gas-phase protolysis Co(acac)2 + HN(CH3)2 → Co(N(CH3)2)(acac) + Hacac, Hacac: acetylacetone (enol), acac: acetylacetonate | collision-limit rate theory on ωB97M-V//ωB97X-D3(BJ) (remark: this method missed its lab check on rates; no saddle was found, and the real rate may be far lower) | base-10 logarithm of an upper bound on the probability of reaction per collision (100 °C, high-pressure limit): -20.4 | base-10 logarithm of an upper bound on the probability of reaction per collision (200 °C, high-pressure limit): -15.7 | base-10 logarithm of an upper bound on the probability of reaction per collision (300 °C, high-pressure limit): -12.7 | base-10 logarithm of an upper bound on the probability of reaction per collision (400 °C, high-pressure limit): -10.6
protonolysis reaction Al(CH3O)Cl2(g) + CH3OH(g) → Al(CH3O)2Cl(g) + HCl(g) | collision-limit rate theory on ωB97M-V//ωB97X-D3(BJ) (remark: this method missed its lab check on rates; no saddle was found, and the real rate may be far lower; the pair may be trapped as a complex) | base-10 logarithm of an upper bound on the probability of reaction per collision (100 °C, high-pressure limit): -4.0 | base-10 logarithm of an upper bound on the probability of reaction per collision (200 °C, high-pressure limit): -3.5 | base-10 logarithm of an upper bound on the probability of reaction per collision (300 °C, high-pressure limit): -3.1 | base-10 logarithm of an upper bound on the probability of reaction per collision (400 °C, high-pressure limit): -2.9
protonolysis reaction ScBr3(g) + CH3SH(g) → Sc(CH3S)Br2(g) + HBr(g) | collision-limit rate theory on ωB97M-V//ωB97X-D3(BJ) (remark: this method missed its lab check on rates; no saddle was found, and the real rate may be far lower) | base-10 logarithm of an upper bound on the probability of reaction per collision (100 °C, high-pressure limit): -10.8 | base-10 logarithm of an upper bound on the probability of reaction per collision (200 °C, high-pressure limit): -8.6 | base-10 logarithm of an upper bound on the probability of reaction per collision (300 °C, high-pressure limit): -7.2 | base-10 logarithm of an upper bound on the probability of reaction per collision (400 °C, high-pressure limit): -6.2
ScHBr2 + SiH4 → ScH2Br + SiH3Br (gas-phase ligand exchange) | collision-limit rate theory on ωB97M-V//ωB97X-D3(BJ) (remark: not checked against measurements; no saddle was found, and the real rate may be far lower) | base-10 logarithm of an upper bound on the probability of reaction per collision (100 °C, high-pressure limit): -18.9 | base-10 logarithm of an upper bound on the probability of reaction per collision (200 °C, high-pressure limit): -14.7 | base-10 logarithm of an upper bound on the probability of reaction per collision (300 °C, high-pressure limit): -12.0 | base-10 logarithm of an upper bound on the probability of reaction per collision (400 °C, high-pressure limit): -10.1
Sc(C2H5)2Cl + Zn(C2H5)2 → Sc(C2H5)3 + Zn(C2H5)Cl (gas-phase ligand exchange) | collision-limit rate theory on ωB97M-V//ωB97X-D3(BJ) (remark: not checked against measurements; no saddle was found, and the real rate may be far lower) | base-10 logarithm of an upper bound on the probability of reaction per collision (100 °C, high-pressure limit): -10.9 | base-10 logarithm of an upper bound on the probability of reaction per collision (200 °C, high-pressure limit): -8.5 | base-10 logarithm of an upper bound on the probability of reaction per collision (300 °C, high-pressure limit): -7.0 | base-10 logarithm of an upper bound on the probability of reaction per collision (400 °C, high-pressure limit): -5.9
protonolysis reaction CuI(g) + H2O2(g) → Cu(OOH)(g) + HI(g) | collision-limit rate theory on ωB97M-V//ωB97X-D3(BJ) (remark: this method missed its lab check on rates; no saddle was found, and the real rate may be far lower) | base-10 logarithm of an upper bound on the probability of reaction per collision (100 °C, high-pressure limit): -21.8 | base-10 logarithm of an upper bound on the probability of reaction per collision (200 °C, high-pressure limit): -17.1 | base-10 logarithm of an upper bound on the probability of reaction per collision (300 °C, high-pressure limit): -14.0 | base-10 logarithm of an upper bound on the probability of reaction per collision (400 °C, high-pressure limit): -11.9